- Zr₆TiC₇ (space group C2/m), Hf_Zr defect (site 1 of 3), 1 in 18: PET-OMAD-S (machine-learned potential) substitution energy -0.15 eV
- LaY2AlC (space group P2/m), Zr substituting for La, 1 in 6: DFT-HSE06 substitution energy -0.61 eV
- rock-salt ZrC, Cd_Zr defect, 1 in 16: optB88-vdW (remark: doubtful: it includes the strain energy of another functional's geometry) substitution energy 6.65 eV
- Fr₄AuBr₃ (space group Cmmm), Ag_Au defect, 1 in 4: MS-PBEl (remark: doubtful: it includes the strain energy of another functional's geometry) substitution energy 0.79 eV
- Mo₂SeTe₃ (space group P1), Cl_Se defect (site 1 of 2), 1 in 4: DFT-HSE06 (remark: doubtful: it includes the strain energy of another functional's geometry) substitution energy 0.90 eV
- CaPtPdGa₂ (space group I4̄m2), Sn_Ga defect, 1 in 10: DFT-HSE06 (remark: doubtful: it includes the strain energy of another functional's geometry) substitution energy 0.42 eV
- rhombohedral β-CuCNS, Ru_Cu defect, 1 in 8: DFT-r2SCAN substitution energy 2.25 eV
- CaGa₂As₂O₇ (space group R32), F_O defect (2-fold site), 1 in 21: DFT-HSE06 substitution energy 1.39 eV
- V₅RuGa₂ (space group P4̄m2), Fe_V defect (site 1 of 2), 1 in 20: DFT-r2SCAN substitution energy 0.84 eV
- wurtzite InAs (space group P6₃mc), Ge_In defect, 1 in 18: r2SCAN+rVV10 (remark: doubtful) substitution energy 1.26 eV
- Hf₃Ta₂Ga₃ (space group P6₃/mcm), Ge_Ga defect, 1 in 12: DFT-r2SCAN substitution energy -0.69 eV
- TiIrSi (space group Pnma), Sn substituting for Ir, 1 in 8: PET-OMat-S (machine-learned potential) substitution energy 3.19 eV
- ScNiZn₄ (space group Pmma), Ta_Sc defect, 1 in 4: DFT-r2SCAN substitution energy 1.69 eV
- Hf2InTe4 (space group P2/m), Ta substituting for Hf (site 1 of 2), 1 in 8: DFT-PBEsol substitution energy 1.72 eV
- Ta₄N₅ (space group I4/m), P_N defect (4-fold site), 1 in 20: optPBE-vdW substitution energy 3.37 eV
- Mg₃Nb₆O₁₁ (space group P3̄m1), Ga_Mg defect (4-fold site), 1 in 6: DFT-PBEsol substitution energy 2.84 eV